DFT results

- one Mo atom on free-standing monolayer h-BN with a six-atom hole (one ring) whose 6 rim atoms each carry one H, at the transition state for passing through: r2SCAN+rVV10 (remark: the top is a crossing of two electronic states) nearest-neighbour Mo–N distance 2.36 angstrom, distortion energy of the sheet 4.98 eV